Computed values

Calculations on rhombohedral Ca4OCl6 (No. 146) with GGA-PBE yield a net moment of 0.00 μB per atom.
With r²SCAN, we obtain for orthorhombic LiNiFeO4 (No. 74) a net moment of 0.00 μB per atom.
Calculations on tetragonal Rb2MoBr6 (No. 139) with r2SCAN+rVV10 yield a net moment of 0.00 μB per atom.
With HSE, we obtain for LaHCl2 (P63/mmc) a net moment of 0.00 μB per atom.
With r²SCAN, we obtain for rhombohedral MnVF6 (No. 148) a net moment of 0.75 μB per atom.
With GGA-PBE, we obtain for monoclinic Rb4KMnS4 (No. 15) a net moment of 0.00 μB per atom.
With r2SCAN+rVV10, we obtain for rhombohedral Sr2AuO2I (No. 166) a net moment of 0.00 μB per atom.
Calculations on hexagonal ScAuIn (No. 189) with r²SCAN yield a net moment of 0.00 μB per atom.
With r²SCAN, we obtain for orthorhombic LiScZrO4 (No. 29) a net moment of 0.00 μB per atom.
Calculations on FeSb2 (Pnnm) with r2SCAN+rVV10 yield a net moment of 0.40 μB per atom.
Calculations on trigonal CrSeCl (No. 156) with GGA-PBE yield a net moment of 1.00 μB per atom.
With r²SCAN, we obtain for tetragonal MgNi4As2 (No. 136) a net moment of 0.00 μB per atom.